{"formula": "TlAgSnFCl5", "sg": "Imm2", "xc": "DFT (LDA)", "remark": "doubtful: it includes the strain energy of another functional's geometry", "enthalpy of mixing ΔH_mix from the I4mm end members Tl₂SnFCl₅ and Ag₂SnFCl₅ [meV per atom]": -4.119}